DFT results

With r²SCAN, we obtain for Sc3Pt5 [No. 65] a Sc 3d PDOS per atom integrated over occupied states of 1.8, a DOS-weighted average of E − EF over occupied Sc 3d states of -3.45 eV, a Pt 5d PDOS per atom integrated over occupied states of 9.0 and a DOS-weighted average of E − EF over occupied Pt 5d states of -3.84 eV.
Calculations on ordered Hg0.5Cd0.5Te [No. 31] with r2SCAN+rVV10 yield a Te 5p PDOS per atom integrated over occupied states of 5.0 and a band center ε_5p − E_VBM of occupied Te states of -2.25 eV.
Calculations on C8H6Br2CuN2 [No. 12] with r2SCAN+rVV10 shifted to the HSE06 gap yield a calculated energy difference ΔE (absorption onset minus band gap) of 0.03 eV, an E_onset (direct absorption, α = 10/μm) of 2.72 eV, an α at 589 nm (direct transitions only) of 0.00 per μm and a maximum theoretical PV efficiency for a 0.5-micrometer-thick absorber (direct absorption only) of 6.3 %.
Calculations on Na3VOS3 [No. 62] with r2SCAN with spin–orbit coupling yield a hole-band spin splitting of 0.00 meV, a linear-in-k valence-band spin-splitting parameter of 0.00 eV Å, a spin-orbit-induced spin splitting in the conduction band of 0.00 meV and a spin-splitting strength α in the conduction band of 0.00 eV Å.